## CsMgAlS3 (space group C2221), spin-restricted
r2SCAN+rVV10 results
E_form: -1.46 eV atom⁻¹